Calculated properties

At the PBEsol level, Cr on the Fe site in D019 Fe3Ge (on 1 of 18 sublattice sites) shows a DOS within ~0.4 eV of EF of 0.916 states/eV per atom, a spin polarization around the Fermi energy of -15.30 %, a net magnetic moment of the simulation cell (spin only) of 34.63 μB and a largest local spin magnetic moment μ_spin of 2.119 μB.

According to HSE06, Mg on the Fe site in Fr2NaFeCl6 (Fm-3m, cubic) (on 1 of 4 sublattice sites) has a calculated maximum gap around the Fermi energy of 2.990 eV, a calculated energy gap between occupied and unoccupied states of 0.000 eV, a net magnetic moment of the simulation cell (spin only) of 16 μB and a largest local spin magnetic moment μ_spin of 4.184 μB.

According to r²SCAN+SOC, a neutral Zn monovacancy (4-fold site) in La2AgZn3Ga4 (P-4m2, tetragonal) (30-atom supercell, elemental reference states) (remark: doubtful: it includes the strain energy of another functional's geometry) has a ΔEf of 1.8 eV.

According to r2SCAN, Cd substituting for Pd (next to 4 Ag and 8 Pd) in Pd3Ag (Cmmm) (1 in 27) has an a of 5.566 Å, a lattice parameter b of 8.033 Å, a c-axis length of 2.778 Å, a ⟨dNN⟩ (dopant site, 12-fold coordination) of 2.817 Å and a change in average atomic volume of 0.659 %.

According to HSE06, a neutral Ba monovacancy (site 2 of 2) in Ba3Hf2ZrO9 (P-3m1, trigonal) (45-atom supercell, elemental reference states) (remark: doubtful: it includes the strain energy of another functional's geometry) has a ΔEf of 10.4 eV.

At the PET-OMAD-S (machine-learned potential) level, LaZr2Ir2 (I4/mmm, tetragonal) shows an E_form of -0.7 eV per atom.

At the PBEsol level, SrZn2AlSi (I4mm, tetragonal) shows a DOS within ~0.2 eV of EF of 0.225 states/eV per atom, a G_Hill of 48.80 GPa, an E_VRH of 117.4 GPa, an elastic constant C11 of 118.1 GPa, an elastic constant C12 of 29.28 GPa and an elastic constant C13 of 42.27 GPa.

At the SG4 level, Ag2In3Sn2 (C2/m, monoclinic) (remark: doubtful) shows a DOS within ~0.2 eV of EF of 0.358 states/eV per atom.

According to LDA, TlInCl6 (C2, monoclinic) has a calculated E_gap of 2.4 eV.

At the HISS level, Si on the C site (next to 5 Nb and 1 Ti) in TiNb2WC2 (Pm, monoclinic) (on 1 of 8 sublattice sites) shows a DOS within ~0.4 eV of EF of 0.309 states/eV per atom.

At the r2SCAN level, a (110)-oriented film of IrCo2Al (~7 Å thick, outermost Al replaced by Ag) shows a magnetic moment of 1.1 μB per atom.

According to optB88-vdW, Ni5Cu7 (P3m1, trigonal) has a DOS within ~0.4 eV of EF of 0.929 states/eV per atom, a spin polarization around the Fermi energy of -32.07 % and a largest local spin magnetic moment μ_spin of 0.437 μB.

According to HSE06, the (110) surface of Co2Si (Pnma) (4.4 Å film) has a DOS within ~0.2 eV of EF of 0.159 states/eV per atom, a spin polarization around the Fermi energy of 43.95 % and a largest local spin magnetic moment μ_spin of 1.881 μB.

According to r2SCAN, the neutral Na self-interstitial in NaBa2Ni3O6 (Fmmm, orthorhombic) (24-atom supercell, elemental reference states) has a ΔEf of 0.2 eV.

According to r²SCAN+D3(BJ)-ATM, CaLa2ZrO6 (P21/c, monoclinic) has a calculated minimum vertical band gap of 4.839 eV.

According to r2SCAN, the (100) facet of Mg2Ag2In (P4/mbm, tetragonal) (t_film = 7.5 Å) has a work function φ of 3.9 eV.